Simulation summary

| Compound | Space group | Functional | Result | observed |
|---|---|---|---|---|
| zinc-blende CdSe | F-43m | PBEsol | K0 52 GPa | CdSe (P63mc): bulk modulus = 53 GPa |
| tetragonal Ti2VCN2 | I4/mmm | PET-MAD-S 1.6 (machine-learned potential) | Hill-averaged shear modulus GH 150.9 GPa; modulus of elasticity (Hill average) 377.8 GPa; C11 484.6 GPa; C12 209.6 GPa; C13 104.9 GPa; C33 483.3 GPa | - |